Computed values

1. InGeTe2 [No. 166], uniaxial strain ε = -1% along [1-100]: LDA (remark: without LO-TO splitting) highest-frequency Γ mode without LO–TO splitting 150 1/cm
2. Y2ScGaN4 [Pmmm]: SCAN+rVV10 directionally averaged hole effective mass (harmonic mean) 0.357 mₑ